Calculated properties

Ca2PbFeCl8 [P2/m, no. 10] by r²SCAN+U+rVV10 -> DOS effective mass m_d* of the conduction band 19 m₀, effective conduction band density of states (300 K) 2e+21 cm⁻³, separation between the lowest conduction band and the next one of the same spin 0.27 eV, m_h* 32 m₀, DOS effective mass m*_DOS (holes) 13 m₀, effective valence band density of states (300 K) 1.2e+21 cm⁻³
Fe2AlO2(BO3) [Pbam] by r²SCAN+U shifted to the HSE06 gap -> RI at 589 nm (along a) 1.94, refractive index along the b axis at 589 nm 1.91, refractive index n in the crystallographic c direction at λ = 589 nm 1.86
Zn4Si2O7(OH)2 [Cm, no. 8] by DFT-r2SCAN -> hole effective mass along the b axis 3.1 m₀, hole mass 15° off the a-axis 5.8 m₀, hole effective mass m_h* at 15° from the (001) normal 12 m₀
HfPdPtAu [I-4m2, no. 119] by DFT-r2SCAN -> orbital-resolved DOS at E_F for Hf 5d (eV⁻¹ per Hf atom) 0.50, orbital-resolved DOS at E_F for Pd 4d (eV⁻¹ per Pd atom) 0.085, orbital-resolved DOS at E_F for Pt 5d (eV⁻¹ per Pt atom) 0.10, orbital-resolved DOS at E_F for Au 5d (eV⁻¹ per Au atom) 0.068
DyPd2Ga [Pnma, no. 62] by DFT-r2SCAN -> minimum Pd–Ga interatomic distance 2.52 Å, minimum Dy–Ga interatomic distance 2.97 Å
Ce2HfSe5 [Pnma, no. 62] by DFT-r2SCAN -> b-axis electron effective mass 0.86 m₀, m_e* along c 1.3 m₀, conduction-band effective mass along a 1.7 m₀
Rb2TlCu2Cl6 [P-1, no. 2] by r²SCAN+U+rVV10 -> DOS at E_F 0.23 per eV per atom
PdGe3Te4 [Imm2] by DFT-HSE06 -> computed electronic band gap E_g with SOC included 0.00 eV
K3Na3ScCl8 [R-3m, no. 166] by DFT-HSE06 -> computed electronic band gap 1.67 eV
Pd2ZrO6 [P-31m, no. 162] by DFT-r2SCAN -> formation enthalpy -1.49 eV/atom
Sc2CrVO6 [R3, no. 146] by r²SCAN+U shifted to the HSE06 gap -> n_∞ 2.13, ε_inf 4.52, n at 589 nm 2.18, double refraction at long wavelengths 0.037, birefringence at a wavelength of 589 nm 0.038, Abbe's number 26
CaSc4Pd5 [P4/mmm, no. 123] by DFT-r2SCAN -> ε_1 at 633 nm -5.3, imaginary part of the relative permittivity at 633 nm 5.2
Ni3ZnSi2 [P6/mmm, no. 191] by DFT-r2SCAN -> DOS at E_F 0.48 per eV per atom
Ba4GeAs4 [P42/nmc] by DFT-HSE06 -> computed electronic band gap 0.78 eV
LaPt4Al [Cmmm, no. 65] by DFT-r2SCAN -> L* 81, color coordinate a* -1, CIELAB b* (+ yellow, − blue) 3, C* (CIELAB color) 4
Mg5Ga3 [Cmmm, no. 65] by DFT-r2SCAN -> reflectance dip wavelength 640 nm, minimum reflectance of the dip 77 %
Ba3CoO5 [I4/mcm, no. 140] by r²SCAN+U -> DOS effective mass m_d* of the conduction band 5.6 m₀, effective conduction band density of states (300 K) 3.4e+20 cm⁻³, separation between the lowest conduction band and the next one of the same spin 0.00 eV, m_h* 1.5 m₀, DOS effective mass m*_DOS (holes) 6.6 m₀, effective valence band density of states (300 K) 4.3e+20 cm⁻³
Na3Ca2US6 [C2/m, no. 12] by r²SCAN shifted to the HSE06 gap -> n_∞ 2.12, ε_inf 4.50, n at 589 nm 2.21, double refraction at long wavelengths 0.071, birefringence at a wavelength of 589 nm 0.085, Abbe's number 16
La8RuRh3 [C222, no. 21] by DFT-r2SCAN -> average net Bader charge per La atom 0.91 e, average net Bader charge per Ru atom -1.82 e, average net Bader charge per Rh atom -1.83 e
Li2ScNpTe4 [P2/m, no. 10] by r²SCAN+rVV10 -> site-resolved magnetic moment (Sc) 0.03 Bohr magnetons, site-resolved magnetic moment (Np) 3.80 Bohr magnetons
Rb3NpGe2O8 [C2/m, no. 12] by r²SCAN+U -> average net Bader charge per Rb atom 0.87 e, average net Bader charge per Np atom 2.81 e, average net Bader charge per Ge atom 2.41 e, average net Bader charge per O atom -1.28 e
Ba2La2NiW2O12 [R-3m, no. 166] by r²SCAN+U -> ⟨μ_spin(Ni)⟩ including induced moments 2 Bohr magnetons
Na2CeBiSe4 [P2/m, no. 10] by r²SCAN+rVV10 -> electric field gradient V_zz at Bi 3.31 ×10²¹ V/m², Bi-site field-gradient asymmetry parameter 0.52, unsigned quadrupole coupling constant (QCC) of Bi 33.8 MHz, position of the highest-frequency peak in the bismuth NQR spectrum 5.51 MHz
Pm6TeO12 [R-3] by DFT-r2SCAN -> volume per atom 14.9 Å^3/atom
C14H12N2O4S [P21, no. 4] by r²SCAN+rVV10 -> electric field gradient V_zz at S 3.15 ×10²¹ V/m², S-site field-gradient asymmetry parameter 0.07, unsigned quadrupole coupling constant (QCC) of S 5.29 MHz, position of the highest-frequency peak in the sulfur NQR spectrum 2.65 MHz
Y5NiRu4 [P4/mmm, no. 123] by DFT-r2SCAN -> reflectance dip wavelength 400 nm, minimum reflectance of the dip 37 %
CoNi2IrAl4 [R-3m] by DFT-r2SCAN -> reflectance at 450 nm 40 %, reflectance at 550 nm 44 %, reflectance at 633 nm 52 %, reflectance at 650 nm 53 %
Mg3Ir4Ga4 [Immm, no. 71], iridium-193 Mössbauer spectra by DFT-r2SCAN -> mean IS (vs. metallic Ir) 0.28 mm/s
LaPdSi2 [Cmcm, no. 63] by DFT-r2SCAN -> plasma frequency 4.42 eV, Fermi velocity v_F (rms) 6.30 ×10⁵ m/s, ρ_0 × λ 17.0 ×10⁻¹⁶ Ω m², minimum plasma energy ħω_p 3.42 eV, maximum plasma frequency 4.91 eV, ρ_0λ along the best axis 14.3 ×10⁻¹⁶ Ω m²
RaIF [P4/nmm, no. 129] by r²SCAN+rVV10 -> pressure derivative of the band gap -79.2 meV/GPa, computed dE_g/d ln V 2.72 eV, computed dE_g^dir/d ln V 2.72 eV, bulk modulus 34.4 GPa
Sc3Pt4Sn4 [Immm, no. 71] by DFT-r2SCAN -> average net Bader charge per Sc atom 1.59 e, average net Bader charge per Pt atom -1.20 e, average net Bader charge per Sn atom 0.00 e
Sc3Au2Zn7 [R-3m, no. 166] by DFT-r2SCAN -> DOS at E_F 0.66 per eV per atom